Calculated properties

Within DFT-r2SCAN, P on O's site in monoclinic HfO2 (space group P21/c) (on the O site with 4 Hf neighbours at a mean 2.20 Å, net spin 0 μB at charge +5 and 1 μB at charge +4, in a metastable form at charge +5) (remark: it has rearranged away from the named sites; one charge is never the lowest (negative U); an unsure charge correction; such values missed their lab check) is found to have a Franck–Condon energy E_FC in final charge state +5, from the ground-state geometry of initial charge state +4 of 1.72 eV and a Franck–Condon energy E_FC in final charge state +4, from the ground-state geometry of initial charge state +5 of 2.41 eV.

Within optB88-vdW//r2SCAN+rVV10, the reaction Mo(PhEt)2 → C16H19Mo* + H* (by C-H scission, on the surface's metal atoms; Mo(PhEt)2 = bis(ethylbenzene)molybdenum) at a full inhibitor layer of bis(dimethylamino)dimethylsilane (bound by SiMe2(NMe2)2 → SiC4H12N* + C2H6N*; 1.1 per nm²), less one molecule per cell, on bare TiN(100) (1.78 nm² cell) (remark: not checked against measurements; from a constrained structure, not a true saddle) is found to have an activation barrier relative to the adsorbed state of 1.00 eV.

An H atom (neighbours Zn at 1.67 Å (which has 4 O), Zn at 1.71 Å (4 O); nearest O at 2.35 and 2.45 Å) at interstitial H (charge 0; as H on metal; nearest metals Zn at 1.7 Å, Zn at 1.7 Å, Ga at 2.7 Å, Zn at 3.1 Å and In at 3.2 Å) in amorphous In-Ga-Zn-O (In:Ga:Zn = 1:1:2) was studied in LAK on r2SCAN geometries (remark: a learned potential made the glass; the structure isn't a minimum in HSE06; this form is never the stable one in HSE06), where its s-orbital spin population in the atom's PAW sphere equals 0.142 electrons.

SiH2Cl adsorbed on the NiSi (010) facet terminated by nickel and silicon (b axis shortest, c axis longest) was studied in r2SCAN+rVV10//rev-vdW-DF2 (remark: the same calculation in rev-vdW-DF2 missed its lab check; some starts fell apart, so it may be short-lived), where its formation energy (gas-phase references: SiH4, HCl, H2) equals -1.96 eV.

the gas-phase dissociative ionization e⁻ + GeMe2(NH2)2 → GeMe(NH2)2⁺ + CH3 + 2 e⁻ was studied in B2GP-PLYP-D3(BJ)//ωB97X-D3(BJ) (remark: not checked against measurements), where its thermochemical threshold E_th(0 K) equals 9.12 eV.

Interstitial Na in diamond cubic Si (space group Fd-3m) (in its lowest form at each charge) was studied in DFT-HSE06, where its formation enthalpy change ΔH_f of the defect (q = +1, E_F = E_VBM) at -1.5% hydrostatic volumetric strain equals 136 meV, its formation enthalpy change ΔH_f of the defect (q = +1, E_F = E_VBM) at +1.5% hydrostatic volumetric strain equals -131 meV, its ΔE_form (-2% biaxial strain, (001) plane, q = +1, E_F at VBM) equals 332 meV, its ΔE_form (+2% biaxial strain, (001) plane, q = +1, E_F at VBM) equals -43 meV, its formation energy change ΔE_form at the VBM for defect charge +1 (uniaxial stress ∥ [110], -1% strain) equals 127 meV and its formation energy change ΔE_form at the VBM for defect charge +1 (uniaxial stress ∥ [110], +1% strain) equals -12 meV.

Within DFT-r2SCAN, an O atom (bonded to 4 In; 3.25 Å from the defect) at an O vacancy (charge 0; the missing O was bonded to 3 In; nearest metals In at 1.8 Å, In at 1.8 Å, In at 2.5 Å, In at 3.4 Å and In at 3.7 Å) in In2O3 in the amorphous phase (remark: not checked against measurements; a learned potential made the glass; with the core hole its sign may differ) is found to have an initial-state O 1s core-level shift (CLS) from the mean O binding energy in the defect-free film of 0.14 eV and an initial-state oxygen 1s core-electron binding energy minus that of the same atom without the defect of 0.04 eV.

Within rev-vdW-DF2, the reaction N2H4* + F* → NH2NH* + HF* on Mo(110) (remark: not checked against measurements) is found to have a Δ_rE for separately adsorbed species of 0.43 eV.

Within RPBE//r2SCAN+rVV10, the reaction Ba* + 2 F* + CH4(g) → Ba vacancy + BaF(CH3)(g) + HF(g) at a top Ba atom (originally bonded to 7 F) on BaF2(111) (1.48 nm² cell) (remark: r2SCAN+rVV10 missed its lab check on which materials etch) is found to have a ΔE_rxn per atom removed (overall reaction) of 7.09 eV.

Within PBE0-D3(BJ), the gas-phase reaction Mg(NEtMe)2 → Mg(NEtMe) + NEtMe (remark: not checked against measurements) is found to have a DH_298 (bond dissociation enthalpy) of 271.2 kJ/mol and a reaction entropy ΔS_r (298 K, 1 bar) of 188 J/(mol K).

Within ωB97M-V//r2SCAN+rVV10, an inhibitor layer of butyltrihydroxysilane (bound by Si(nBu)(OH)3 + H* → SiC4H11O2* + H2O) on a-SiO2 (4.1 OH/nm²) (slab cell with a surface area of 1.45 nm²) (remark: r2SCAN+rVV10 missed its lab check on layers' densities and losses; one patch of a glass that a learned potential made; the slab has a lower form) is found to have a saturation coverage, until sites run out or further molecules gain over 0.5 eV less than the first of 2.8 molecules per nm².

The reaction O-H* + Ru(EtCp)2 → O-Ru(EtCp)* + EtCpH (Ru(EtCp)2 = bis(ethylcyclopentadienyl)ruthenium) at a full inhibitor layer of acetylacetone (enol) (bound by Hacac + OH* → C5H7O2* + H2O; 3.6 per nm²), less one molecule per cell, on a-Al2O3 (7.2 OH/nm²) (slab cell with a surface area of 1.11 nm²) was studied in optB88-vdW//r2SCAN+rVV10 (remark: not checked against measurements; one patch of a glass that a learned potential made; the slab has a lower form), where its reaction energy to the adsorbed products, relative to the separated reactants equals 1.42 eV.

gaseous GaCl(NH2)2 (name: diamidochlorogallium) was studied in CCSD(T)//ωB97X-D3(BJ), where its vertical ionization energy equals 9.73 eV.

Within r2SCAN ΔSCF on r2SCAN+rVV10 geometries, a Sn atom (in C8H25N4Sn; bonded to 4 N, and to O of the surface) of reacted Sn(NMe2)4 (turned into C8H25N4Sn (with H from the slab, on Ga and O)) on a-InGaZnO4 (6.9 OH/nm²) (surface coverage 0.86 nm⁻²) (remark: its lab check passed, but had no case like this; one small patch, and a learned potential made the glass; the surface is metastable, as it has a lower form; its calibration, in a metal, may not carry over; other products may be lower) is found to have a Sn 3d5/2 binding energy (referenced to the vacuum level of the adsorbate-free surface, calibrated to one measured line) of 491.93 eV.

An N atom (bonded to 4 Ga at 1.95 to 2.00 Å; 1.6 Å into the GaN from the interface) in a stack of Si3N4/GaN(1-100) interface was studied in PBEsol ΔSCF on HSE06 geometries (remark: atoms' shifts narrowly missed their lab check; one small model of the interface), where its N 1s core-electron binding energy shift (ΔCEBE), with the GaN interior average set to zero equals -0.04 eV, its nitrogen 1s binding energy shift excluding final-state effects, measured from the average line inside the GaN equals 0.01 eV and its screening contribution to the N 1s binding energy shift relative to the average in the GaN interior equals -0.05 eV.

SiH3(NMe2) adsorbed on Si0.5Ge0.5(100)-(2×1), with one Cl on each dimer atom (molecular adsorption, coverage 0.82 nm⁻²) was studied in rev-vdW-DF2//r2SCAN+rVV10 (remark: not checked against measurements; one random arrangement of the alloy), where its adsorption energy, defined as E(adsorbate/surface) − E(surface) − E(free adsorbate) equals -0.32 eV.

gaseous MgCl(SMe)⁻ (doublet, anion of: chloro(methanethiolato)magnesium) was studied in ωB97X-D3(BJ), where its Mg Hirshfeld charge equals 0.01 e, its Cl Hirshfeld charge equals -0.49 e, its Hirshfeld charge on the methanethiolato ligand equals -0.52 e, its Hirshfeld spin population on the Mg atom equals 0.87, its Hirshfeld spin population on the Cl atom equals 0.05 and its Hirshfeld spin population on the methanethiolato ligand equals 0.08.

Within transition-state theory on RPBE//r2SCAN+rVV10, the reaction O-H* + ZnMe2 → O-ZnMe* + CH4 (first ligand exchange) on hydroxylated β-Ga2O3(010), with 5.8 terminal OH and 5.8 bridging OH per nm² (1.37 nm² cell) (remark: r2SCAN+rVV10 missed its lab check on barriers) is found to have a log10 of the reaction rate per free site in s⁻¹ from the gas at 1 Torr and 100 °C of -6.5, a log10 of the reaction rate per free site in s⁻¹ from the gas at 1 Torr and 200 °C of -4.8, a log10 of the reaction rate per free site in s⁻¹ from the gas at 1 Torr and 300 °C of -3.7 and a log10 of the reaction rate per free site in s⁻¹ from the gas at 1 Torr and 400 °C of -2.9.

Within LAK + Boltzmann transport with a constant mean free path, Y4C5 (space group Pbam) (at the r2SCAN equilibrium geometry, lattice constants ordered c < a < b) (remark: not checked against measurements) is found to have a transverse Lorentz-force magnetoresistance Δρ/ρ (mean over three axes, B × MFP = 100 T nm) of 1.1 %, a transverse Lorentz-force magnetoresistance Δρ/ρ (mean over three axes, B × MFP = 1000 T nm) of 28 %, an ordinary (orbital) longitudinal magnetoresistance averaged over three axes at a field–mean-free-path product of 100 T nm of 0.56 % and an ordinary (orbital) longitudinal magnetoresistance averaged over three axes at a field–mean-free-path product of 1000 T nm of 14 %.

Within B2GP-PLYP-D3(BJ)//ωB97X-D3(BJ), the gas-phase dissociation Ru(chd)(CO) → Ru(chd) + CO (chd: 1,3-cyclohexadiene) (remark: not checked against measurements) is found to have a BDE(0 K) of 2.52 eV.

The reaction NH3(g) + CH3* → NH2* + CH4(g) (exchange with a surface group; the molecule's H atom bonds to the surface group's C atom, and the rest of the molecule stays on the surface) at a surface Ga atom on otherwise hydrogen-terminated GaN(0001) surface with one substitutional silicon atom on the nearest same-sublattice top-layer site not bonded to the reaction site (0.75 ML H coverage, H on an adjacent Ga, 1.05 nm² surface cell) was studied in transition-state theory on rev-vdW-DF2//r2SCAN+rVV10 (remark: not checked against measurements), where its log10 of the reaction rate per free site in s⁻¹ from the gas at 1 Torr and 700 °C equals 3.5, its log10 of the reaction rate per free site in s⁻¹ from the gas at 1 Torr and 900 °C equals 3.3, its log10 of the reaction rate per free site in s⁻¹ from the gas at 1 Torr and 1100 °C equals 3.1, its common logarithm of the rate constant in s⁻¹ for the adsorbed reactant to cross the barrier at 700 °C equals 6.0, its common logarithm of the rate constant in s⁻¹ for the adsorbed reactant to cross the barrier at 900 °C equals 7.2 and its common logarithm of the rate constant in s⁻¹ for the adsorbed reactant to cross the barrier at 1100 °C equals 8.0.

Within transition-state theory on RPBE//r2SCAN+rVV10, the ligand transfer Cl* + CF3COOH → CF3COO* + HCl, which hands CF3COO to a top Ni atom (originally bonded to 5 Cl) on NiCl2(10-14) (A = 1.44 nm² per surface cell) (remark: r2SCAN+rVV10 missed its lab check on barriers; a lower path may exist; the products lie above the transition state) is found to have a log10 of the reaction rate per free site (s⁻¹) from the gas at 1 Torr and 150 °C of -11.3, a log10 of the reaction rate per free site (s⁻¹) from the gas at 1 Torr and 250 °C of -9.1, a log10 of the reaction rate per free site (s⁻¹) from the gas at 1 Torr and 350 °C of -7.6, a lg(k/s⁻¹) at 150 °C, reactant already adsorbed of -0.3, a lg(k/s⁻¹) at 250 °C, reactant already adsorbed of 2.2 and a lg(k/s⁻¹) at 350 °C, reactant already adsorbed of 3.9.

Y3Au2 (space group P4/mbm) (after r2SCAN structural relaxation) was studied in LAK + Boltzmann transport with a constant mean free path (remark: not checked against measurements), where its transverse Lorentz-force magnetoresistance Δρ/ρ (mean over three axes, B × MFP = 100 T nm) equals 2.9 %, its transverse Lorentz-force magnetoresistance Δρ/ρ (mean over three axes, B × MFP = 1000 T nm) equals 56 %, its ordinary (orbital) longitudinal magnetoresistance averaged over three axes at a field–mean-free-path product of 100 T nm equals 1.4 % and its ordinary (orbital) longitudinal magnetoresistance averaged over three axes at a field–mean-free-path product of 1000 T nm equals 25 %.

Within DFT-PBEsol, a Ruddlesden-Popper Sr3Ti2O7 supercell (2 f.u.) containing 1 K on the Sr sublattice and 1 Ta on the Ti sublattice (lowest arrangement found, stress-free, space group Amm2, the ideal Ruddlesden-Popper cell's axes a ≤ b, single domain at 0 K and fixed strain) (remark: the same calculation in r2SCAN+rVV10 missed its lab check; a very soft mode makes the permittivity uncertain along one axis; the cell is polar, so this may be a frozen ferroelectric's response; its symmetry isn't settled) is found to have a smallest principal component of the static permittivity tensor of 22.3, a middle eigenvalue of the static dielectric tensor of 209 and a static dielectric constant ε_s (largest principal component) of 228.

the reaction ZnCl2* → ZnCl* + Cl* on Rh(111) precovered with 11.9 Zn per nm² (1.01 nm² cell) was studied in RPBE//rev-vdW-DF2 (remark: the surface itself rearranges), where its apparent activation energy relative to the gas-phase reactant equals -1.73 eV.

thermal ABC-type ALD of IrAl (A = IrH(PF3)4, B = AlI3, C = H2) on Al/Ir-terminated IrAl(110) (doses: 10 Pa for 2 s then 100 Pa for 10 s then 100 Pa for 10 s, with 5 s purges) was studied in a mean-field microkinetic model on r2SCAN+rVV10//rev-vdW-DF2 (worse than guessing on published processes) (remark: this model missed its lab check; growth from the precursor alone may be false; no growth of IrAl, with solid AlF3 favoured; that may be false, as this functional puts deposition too far uphill; not yet steady), where its net growth per cycle (GPC) of Al at 100 °C equals 0.00 atoms/nm² and its net growth per cycle (GPC) of Ir at 100 °C equals 0.00 atoms/nm².

V_O near the interface of HfO2/SiO2 on Si0.75Ge0.25(001) pseudomorphically strained to Si (0.7 Å into the amorphous SiO2 from interface 1, the upper (001) face of Si0.75Ge0.25 against SiO2, total charge +1, reaction: among the atoms of Si-H-Si, a step that breaks Si-H and forms Si-Si and O-H) was studied in DFT-HSE06 (remark: one path at one site in one model; a more direct path may be much lower; not checked against measurements), where its E_TS − E_IS equals 2.31 eV.

Within ωB97X-D3(BJ), gaseous LaCl3(AsH3) (name: (arsine)trichlorolanthanum) is found to have a La Hirshfeld charge of 0.75 e, a Hirshfeld charge per Cl atom of -0.34 e and a Hirshfeld charge on the arsine ligand of 0.27 e.

Within rev-vdW-DF2, bond cleavage in adsorbed CH3CH2CH2CH3 yielding CH3CH2CH2CH2* + H* on the Mo/Si termination of tetragonal MoSi2(110) (remark: this method missed its lab check) is found to have a reaction barrier measured from the adsorbed reactant of 1.01 eV and an apparent activation energy relative to the gas-phase reactant of 0.45 eV.

Within PW6B95-D3(BJ)//ωB97X-D3(BJ), the gas-phase ligand exchange Ir(acac)(cod) + SiH2Cl2 → Ir(cod)Cl + SiH2ClOC(CH3)(CHC(CH3)(O)) (acac: acetylacetonate, cod: 1,5-cyclooctadiene) (remark: not checked against measurements) is found to have a molar reaction enthalpy Δ_rH at T = 298 K of 73.2 kJ/mol.

the gas-phase reaction Ru(CH2CHCH2)2(cod) → Ru(cod) + CH2CHCH2CH2CHCH2 (cod: 1,5-cyclooctadiene) was studied in ωB97M-V//PBE0-D3(BJ) (remark: not checked against measurements), where its enthalpy change for the reaction at 298 K equals 273.8 kJ/mol.

Within HSE06 on r2SCAN geometries, a Ga atom (bonded to 4 O; 2.48 Å from the defect) at interstitial H (charge -1; as a hydroxyl; nearest metals Ga at 2.5 Å, Zn at 2.7 Å, In at 2.7 Å, Zn at 3.1 Å and In at 3.2 Å) in amorphous In-Ga-Zn-O (In:Ga:Zn = 4:1:1) (remark: such values missed their lab check; a learned potential made the glass; it may ionize in a larger cell; metals trap two of the electrons, and in HSE06 such forms are almost never as stable as charge +1) is found to have a C_Q (e²qQ/h) of ⁷¹Ga of 22.4 MHz.